Simulation summary

Within r²SCAN+rVV10, trisilylamine adsorbed on bare anatase TiO2(101) (coverage 0.86 per nm², reacted: split into Si3NH8 (on O) and H (on O), 1 Si-H bond opened) (remark: not checked against measurements; electrons probably enter the slab's conduction band, so it's sensitive to the cell and method; other products may be lower) is found to have a reactive adsorption energy from the gas (negative if exothermic) of -1.42 eV.

Within r²SCAN+rVV10, CO2 adsorbate on a dried a-SiO2 slab with strained, exposed Si and 1.4 free OH groups/nm² (coverage 0.69 per nm², reacted: 1 of its O on 1 Si, its C on 1 O, inserted into a surface bond, and in the surface 1 Si-O bond opened and 1 Si-O bond formed) (remark: this method missed its lab check; one small patch, and a learned potential made the glass; the surface is metastable, as it has a lower form; other products may be lower) is found to have a reactive adsorption energy from the gas (negative if exothermic) of -1.01 eV.

BuPO3H2 adsorbed on bare W(110) (coverage 0.67 per nm², reacted: split into C4H10PO2 (on W) and OH (on W), 1 P-O bond opened) was studied in r²SCAN+rVV10 (remark: this method missed its lab check; other products may be lower), where its reactive adsorption energy from the gas (negative if exothermic) equals -3.77 eV.

Within HSE06-D3//r²SCAN+rVV10, SiMeCl3 adsorbed on bare α-Al2O3(0001) (coverage 0.73 per nm², reacted: split into SiCH3Cl2 (on Al and O) and Cl (on Al), 1 Si-Cl bond opened) (remark: not checked against measurements; other products may be lower) is found to have a reactive adsorption energy from the gas (negative if exothermic) of -2.70 eV.

Within ωB97M-V//r²SCAN+rVV10, C2H2 on Si(100)-(2×1) with each dimer atom capped by a single H (coverage 0.85 per nm², reacted: 2 of its C on 1 Si, inserted into a surface bond, and in the surface 1 Si-Si bond opened) (remark: not checked against measurements; other products may be lower) is found to have a reactive adsorption energy from the gas (negative if exothermic) of -2.08 eV.

BCl3 on hydroxylated wurtzite-phase ZnO(0001) carrying 5.6 μ-OH groups per nm² (coverage 0.92 per nm², reacted: split into BCl (on O) and 2 × Cl (on Zn), 2 B-Cl bonds opened) was studied in RPBE-D3//r²SCAN+rVV10 (remark: not checked against measurements; the slab has an unscreened polarization field; other products may be lower), where its reactive adsorption energy from the gas (negative if exothermic) equals -4.84 eV.

hexafluorobutadiene adsorbed on Ge(100)-(2×1), with one H on each dimer atom (coverage 0.78 per nm², reacted: C4HF6 (with H from the surface, on Ge), 1 C-F bond opened and 1 C-F bond formed) was studied in ωB97M-V//r²SCAN+rVV10 (remark: not checked against measurements; other products may be lower), where its reactive adsorption energy from the gas (negative if exothermic) equals -2.59 eV.

MoO2Cl2 on amorphous HfO2 (6.7 F per nm²) (coverage 0.84 per nm², reacted: split into MoO2Cl (on Hf and O) and Cl (on Hf), 1 Mo-Cl bond opened) was studied in ωB97M-V//r²SCAN+rVV10 (remark: not checked against measurements; one small patch, and a learned potential made the glass; the surface is metastable, as it has a lower form; other products may be lower), where its reactive adsorption energy from the gas (negative if exothermic) equals -1.60 eV.

Within rev-vdW-DF2, AlMe2(OiPr) adsorbed on Ru(0001), with a full layer of H in fcc hollows (coverage 0.99 per nm², reacted: split into AlC4H10O (on Ru) and CH4 (with H from the surface, unbound), 1 Al-C bond opened) (remark: not checked against measurements; counts from the monomer, though the vapour can be largely dimers; other products may be lower) is found to have a reactive adsorption energy from the gas (negative if exothermic) of -1.81 eV.

the WF6/CoSi2(111) adsorption system, bare substrate with Si-Co-Si trilayer termination (coverage 0.91 per nm², reacted: split into WF5 (on Co and Si) and F (on Si), 1 W-F bond opened) was studied in r²SCAN+rVV10 (remark: not checked against measurements; other products may be lower), where its reactive adsorption energy from the gas (negative if exothermic) equals -1.99 eV.

Within RPBE-D3//r²SCAN+rVV10, adsorption of SiCl4 on InP(100)-(2×2) with P–P dimers, each bonded to one H (coverage 0.72 per nm², reacted: split into SiCl3 (on P) and Cl (on In), 1 Si-Cl bond opened) (remark: not checked against measurements; other products may be lower) is found to have a reactive adsorption energy from the gas (negative if exothermic) of -0.72 eV.

Within RPBE-D3//r²SCAN+rVV10, NO adsorbate on an unpassivated Si0.5Ge0.5(100) substrate, p(2×2) buckled-dimer reconstruction (coverage 0.82 per nm², reacted: split into N (on Ge and Si) and O (on Ge and Si), 1 N-O bond opened) (remark: the same calculation in r2SCAN+rVV10 missed its lab check; one random arrangement of the alloy; other products may be lower) is found to have a reactive adsorption energy from the gas (negative if exothermic) of -3.39 eV.

Within r²SCAN+rVV10, GaEt3 adsorbed on bare RuAl(110) (coverage 1.00 per nm², reacted: split into GaC2H5 (on Al and Ru) and 2 × C2H5 (on Ru), 2 Ga-C bonds opened) (remark: this method missed its lab check; other products may be lower) is found to have a reactive adsorption energy from the gas (negative if exothermic) of -3.86 eV.

SiH3(NMe2) adsorbed on fluorinated bixbyite In2O3(111), with 3.4 bridging F per nm² (coverage 0.56 per nm², reacted: split into SiC2H8N (on In and O) and H (on O), 1 Si-H bond opened) was studied in RPBE-D3//r²SCAN+rVV10 (remark: not checked against measurements; electrons probably enter the slab's conduction band, so it's sensitive to the cell and method; other products may be lower), where its reactive adsorption energy from the gas (negative if exothermic) equals -1.70 eV.

SiHCl3 on bare beta-Ga2O3(010) (coverage 0.73 per nm², reacted: split into SiHCl2 (on Ga and O) and Cl (on Ga), 1 Si-Cl bond opened) was studied in RPBE-D3//r²SCAN+rVV10 (remark: not checked against measurements; the surface is metastable, as it has a lower form; other products may be lower), where its reactive adsorption energy from the gas (negative if exothermic) equals -2.66 eV.

Hf(NMe2)4 adsorbed on Mo(110), with half a layer of O in threefold hollows (2×1) (coverage 0.89 per nm², reacted: split into HfC6H18N3 (on Mo and O) and C2H6N (on Mo), 1 Hf-N bond opened) was studied in r²SCAN+rVV10 (remark: not checked against measurements; other products may be lower), where its reactive adsorption energy from the gas (negative if exothermic) equals -3.79 eV.